Computed values

When a (010) slab of dicalcium lead tetraoxide (Ca$_{2}$PbO$_{4}$) (Pbam, no. 55) (9.9 Å film) is calculated with DFT-PBE, the surface energy γ is 0.96 J m⁻².
We ran DFT-PBEsol on tetragonal yttrium dicarbide (100) (7.2 Å film) and found that its surface energy γ is 1.42 J m⁻².
We ran MACE-MPA-0 (machine-learned potential) on AgAu (10-10) (R-3m, no. 166) (4.2 Å film) and found that its surface energy γ is 0.76 J m⁻².
When Au$_{2}$PtIr (11-20) (P-6m2, no. 187) (5.5 Å film) is calculated with DFT-r2SCAN, the surface energy γ is 1.46 J m⁻².
When NiMnP (010) (Pnma, no. 62) (6.9 Å film) is calculated with DFT-PBE, the surface energy γ is 1.69 J m⁻².
When Ga$_{3}$In$_{2}$As$_{4}$Sb (010) (Cm, no. 8) (8.4 Å film) is calculated with PET-OMat-S (machine-learned potential), the surface energy γ is 0.45 J m⁻².
We ran AM05 on Zn$_{3}$SO$_{2}$ (110) (Cmc2$_{1}$, no. 36) (15.3 Å film) (remark: doubtful: it includes the strain energy of another functional's geometry) and found that its surface energy γ is 0.71 J m⁻².
When the (010) surface of Nb2AsP (Imm2) (5.1 Å film) is calculated with DFT (LDA) (remark: doubtful: it includes the strain energy of another functional's geometry), the surface energy γ is 2.96 J m⁻².
We ran DFT-PBE on a (100) slab of hafnium germanate (HfGeO$_{4}$) (Cmmm, no. 65) (6.6 Å film) and found that its surface energy γ is 0.60 J m⁻².
When a (001) slab of vanadium(IV) oxide (VO$_{2}$) (Pnma, no. 62) (4.2 Å film) is calculated with DFT-PBEsol, the surface energy γ is 1.06 J m⁻².
We ran DFT-PBEsol on a (001) slab of ruthenia (RuO$_{2}$) (P4$_{2}$/mnm, no. 136) (7.7 Å film) and found that its surface energy γ is 2.03 J m⁻².
We ran PBE+D3(BJ) on the (100) surface of LaCu2Sn2 (P4/nmm) (8.9 Å film) (remark: doubtful: it includes the strain energy of another functional's geometry) and found that its surface energy γ is 1.25 J m⁻².
We ran DFT-PBEsol on a (10-10) slab of magnesium monosulfide (MgS) (P6$_{3}$mc, no. 186) (3.5 Å film) and found that its surface energy γ is 0.47 J m⁻².
When α-plumbous fluoride (010) (3.9 Å film) is calculated with DFT-PBE (remark: doubtful: it includes the strain energy of another functional's geometry), the surface energy γ is 0.33 J m⁻².
When alpha-moly disilicide (001) (I4/mmm, no. 139) (7.8 Å film) is calculated with PET-OMat-S (machine-learned potential), the surface energy γ is 2.11 J m⁻².
We ran DFT-PBE on B1 potassium fluoride (001) (8.1 Å film) and found that its surface energy γ is 0.18 J m⁻².
When TiGe$_{2}$O$_{6}$ (001) (C2, no. 5) (11.6 Å film) is calculated with LAK (remark: doubtful: it includes the strain energy of another functional's geometry), the surface energy γ is 0.94 J m⁻².
We ran RPBE on Al$_{2}$PAs (11-20) (R3m, no. 160) (7.9 Å film) (remark: doubtful: it includes the strain energy of another functional's geometry) and found that its surface energy γ is 0.66 J m⁻².
We ran WC on LiInO (110) (P4/mmm, no. 123) (4.1 Å film) (remark: doubtful: it includes the strain energy of another functional's geometry) and found that its surface energy γ is 0.54 J m⁻².
When PtTiSi$_{2}$ (100) (Pmn2$_{1}$, no. 31) (5.3 Å film) is calculated with DFT-PBEsol, the surface energy γ is 1.94 J m⁻².
When PbSnS$_{2}$ (110) (P4/mmm, no. 123) (11.8 Å film) is calculated with LAK (remark: doubtful: it includes the strain energy of another functional's geometry), the surface energy γ is -0.07 J m⁻².
We ran MACE-MPA-0 (machine-learned potential) on CuPt-ordered GaInP$_{2}$ (11-20) (10.0 Å film) and found that its surface energy γ is 0.58 J m⁻².
We ran DFT-PBEsol on Ga$_{2}$NbScSb$_{2}$ (010) (Amm2, no. 38) (3.9 Å film) and found that its surface energy γ is 1.24 J m⁻².
When Cu$_{2}$Pt (11-20) (P-3m1, no. 164) (5.4 Å film) is calculated with SevenNet-l3i5 (machine-learned potential), the surface energy γ is 1.88 J m⁻².